DFT results

## molybdenum disilicide (space group I4/mmm), cobalt diffusing by the vacancy mechanism, occupying the Si lattice site, associated with a missing Si atom
DFT (r2SCAN) results
QB(Co, TS) from Bader charge analysis: -0.04 e
Co magnetic moment at the saddle point: 1.88 μB
saddle-point relaxation volume: 0.8 Å³
minimum Co-Si distance at the transition state: 2.31 Å
minimum Co-Mo distance at the transition state: 2.57 Å